DFT results

Crystal; System; Theory; Remark; Result
bare Ru(0001); "reaction HfCp(NMe2)3 → Hf(C5H5)(NMe2)2* + NMe2* (HfCp(NMe2)3 = (cyclopentadienyl)tris(dimethylamido)hafnium) at a full inhibitor layer of 1-hexyne (bound by BuCCH → C6H9* + ½ H2; 6.3 per nm²), less one molecule per cell,, 1.57 nm² cell"; rev-vdW-DF2//r²SCAN+rVV10; "not checked against measurements; a structure isn't fully relaxed; a surface atom is drawn up, over an unknown barrier; from a constrained structure, not a true saddle"; "transition-state energy relative to the separated reactants 6.69 eV; activation energy from the adsorbed state 7.20 eV; inhibitor-induced shift in transition-state energy (inhibited minus uninhibited surface, each at its best site) 8.46 eV"
the gas-phase reaction AlMe2(NiPr2) → AlMe2 + NiPr2; -; PBE0-D3(BJ); -; "Al-N bond length to the leaving ligand in the reactant 1.788 Å; total Wiberg-Mayer bond order to the leaving ligand 0.94; relaxed force constant of the bond that breaks 357 N/m; atoms-in-molecules (AIM) charge on the leaving ligand in the reactant -0.80 e; vertical electronic dissociation energy (unrelaxed fragments) 397 kJ mol⁻¹"
aqueous cleavage of the Si-O bond of Si(CH3)3-OSi(OH)3 (a cluster model of a silylated oxide or low-k film) by HF2⁻ with NH4⁺; with 3 extra waters treated explicitly, 1 mol L⁻¹ preassembled etchant, direct pathway involving no adduct; LC-ωPBE-D3(BJ)/SMD//B3LYP-D4; "this method missed its lab check; the change with temperature is unreliable"; decadic logarithm of the Eyring–Polanyi rate per bond in s⁻¹ at 80 °C with the pre-formed etchant complex at 1 mol dm⁻³ -0.5
perovskite-phase LaScO3; film orientation: (001), biaxial strain: +1%, space group: P21/m, axes: pseudocubic with a ≤ b, single domain, fixed strain, 0 K; GGA-PBEsol; not checked against measurements; "lowest principal static k-value 29.5; middle principal value of the diagonalised static permittivity tensor 34.7; largest eigenvalue of the static dielectric tensor 35.7"